## amorphous InGaZnO4, Ga atom (bonded to 5 O at 1.89 to 2.04 Å), defect-free, quenched sample 2
r2SCAN with semicore states results
remark: such values missed their lab check; a learned potential made the glass
quadrupole coupling C_Q of ⁷¹Ga: -10.6 MHz

## a-TiO2 (4.1 OH/nm²), reaction [C4H9S]* + MoCl5 → Cl* + [C4H9S]MoCl4 at a full inhibitor layer of butanethiol (bound by BuSH + OH* → C4H9S* + H2O; 2.7 per nm²), 1.46 nm² supercell
r2SCAN+rVV10 results
remark: not checked against measurements; one patch of a glass that a learned potential made; the separated products may be too high
reaction energy (from the separated reactants to the separated products): -0.58 eV

## the aqueous oxidation of the Si-Si bond of SiH2(OH)-SiH2BH3⁻ (a cluster model of boron-doped silicon) by HO2⁻, 3 further explicit waters, etchant at 1 mol/L, multistep oxidation
LC-ωPBE-D3(BJ)/SMD//B3LYP-D4 results
remark: this method missed its lab check; continuum solvation is poor at so high a charge
Gibbs energy barrier at 25 °C (largest rise from the reactants or any minimum reached first): 78.3 kJ/mol
log10 of the Eyring rate per bond in s⁻¹ (25 °C, 1 mol/L of etchant): -0.9

## bare Cu(111), iodoethane adsorbed, 0.88 nm² cell
transition-state theory on r2SCAN+rVV10 results
Arrhenius activation energy of molecular desorption (250 °C): 0.78 eV
log10 of the prefactor of molecular desorption in s⁻¹ (250 °C): 16.0
log10 of the rate constant of molecular desorption in s⁻¹ (150 °C): 6.7
log10 of the rate constant of molecular desorption in s⁻¹ (250 °C): 8.5
log10 of the rate constant of molecular desorption in s⁻¹ (350 °C): 9.7
log10 of the rate constant of molecular desorption in s⁻¹ (450 °C): 10.5